Computed values

a-HfO<sub>2</sub> with a surface OH coverage of 6.7 per nm², reaction C4H11O3Si* + H2O → Si(nBu)(OH)3 + OH* at a full inhibitor layer of butyltrihydroxysilane (bound by Si(nBu)(OH)3 + OH* → SiC4H11O3* + H2O; 4.2 per nm²), at a gas pressure of 10 Pa, in a 1.19 nm² simulation cell | transition-state theory on rev-vdW-DF2//r²SCAN+rVV10 (remark: r2SCAN+rVV10 missed its lab check on layers' densities and losses; one patch of a glass that a learned potential made; the reference surface relaxed to a lower form) | Arrhenius desorption energy E<sub>des</sub> of the gaseous product, T = 250 °C 1.10 eV | log10[k<sub>des</sub>(product) (s⁻¹)] at 250 °C 10.5